First-principles data

MS-PBEl predicts that Cu2ZnI4 (101) (I-42m) (21.3-Å-thick slab) has an ionization energy of 5.23 eV.

hybrid DFT (HSE06) gives ordered Mg0.25Cd0.25Zn0.5Te0.25Se0.75 (Pm) a density of 4.885 g/cm³, a mean distance to the nearest neighbour of 2.549 Å, a lattice constant a of 7.308 Å, a lattice constant b of 4.223 Å, a lattice constant c of 14.14 Å and a β of the conventional cell of 100.0 °.

DFT (r2SCAN) predicts that MnCu2Zn6 (C2/m) (remark: not the ground state) has a longitudinal speed of sound in a polycrystal of 4.392 km/s, a transverse speed of sound in a polycrystal of 2.054 km/s and an elastic Debye temperature of 290.1 K.

MS-PBEl predicts that a neutral Rh vacancy (site 1 of 2) in IrRh4Al5 (P4/mmm) (40-atom cell) has a density of states within about 0.4 eV of the Fermi level of 0.262 states/eV per atom.